First-principles data

r²SCAN predicts that the (010) face of orthorhombic PdYGe (space group Imm2) (a half layer of Y termination above Pd and, on the other side, a half layer of Y termination above PdGe) has a mean surface energy of 1.50 J/m² and a mean tensile surface stress averaged over directions of 0.8 N/m.

HSE predicts that the (010) face of alpha-manganese molybdate (2 O (out of 6 O) termination above Mn, a half layer of Mo, 4 O (out of 6 O) and Mn2Mo2O4, from the bulk band edges) has an ionization energy of 6.53 eV.

r²SCAN gives the (100) face of orthorhombic ZrNiBaS3 (space group Cmcm) (ZrNiBaS3 termination above ZrNiBaS3) an outer atoms move out from slab middle (Ba) of 0.49 Å, an outer atoms move out from slab middle (Ni) of -0.46 Å and an outer atoms move out from slab middle (Zr) of -0.17 Å.

r2SCAN+rVV10 with HSE06 band edges gives a F dopant on an I site (FI) in rhombohedral RhTe6I3 (space group R-3c) a zero phonon line (hole capture at charge -2) of 1.02 eV, a relaxation energy (hole capture at charge -2) of 0.36 eV, a mean phonon energy (hole capture at charge -2) of 10 meV, a lower bound on the Huang Rhys factor (hole capture at charge -2) of 37.2, a classical barrier to nonradiative capture (hole capture at charge -2) of 0.30 eV and an emission peak if radiative (hole capture at charge -2) of 0.66 eV.

r2SCAN with HSE06 band edges predicts that a missing Zn atom (VZn) in trigonal barium zinc niobate (Ba3ZnNb2O9) (space group P-3m1) has a transition level below conduction band (+4/+3) of 3.58 eV.

r²SCAN gives the (110) surface of MgInCr4Se8 (space group F-43m) (ending in 2 Se over Cr) a work function of 5.22 eV.

r2SCAN with HSE06 band edges gives a F dopant on an O site (FO) in norsethite barium magnesium carbonate (space group R-3c) a zero phonon line (hole capture at charge 0) of 3.27 eV, a relaxation energy (hole capture at charge 0) of 2.91 eV, a mean phonon energy (hole capture at charge 0) of 54 meV and a classical barrier to nonradiative capture (hole capture at charge 0) of 0.01 eV.

r2SCAN with HSE06 band edges predicts that a Si interstitial (Si_i) in tetragonal Ga2SiS (space group I-42d) (under the most favorable growth conditions for the defect) has a formation energy with Fermi level at valence band top (charge -2) of 5.86 eV.

HSE predicts that O vacancy in Li4SeO5 (space group C2/c) (site 8f at 0.18 0.33 0.66) (remark: further charges may be stable) has a transition level above valence band (+2/0) of 2.47 eV and a transition level below conduction band (+2/0) of 2.34 eV.

r2SCAN with HSE06 band edges predicts that a Te dopant on a Bi site (TeBi) in half-Heusler BiNiSc (under the most favorable growth conditions for the defect) has a formation energy with Fermi level in mid gap of 0.34 eV.

HSE gives the (001) face of tetragonal VMg2O4 (space group I4_1/amd) (a half layer of Mg2O4 termination above V and Mg2O4, from the bulk band edges) an ionization energy of 5.84 eV.

r²SCAN predicts that the (001) face of open-framework silicon (Si24) (Si termination above Si and Si) has an outer atoms move out from slab middle (Si) of -0.10 Å.